DFT results

crystal & space group & case & functional & result \\
\hline
Ba$_4$Zr$_3$Se$_{10}$ & I4/mmm, #139 & - & evGW@r²SCAN & calculated direct band gap 1.256 eV \\
CdTiSi$_2$O$_7$ & C2, #5 & at the lattice parameters of CdZrSi$_2$O$_7$ & DFT-HSE06 & calculated direct band gap 4.261 eV; median photon energy hν for optical transitions 9.508 eV \\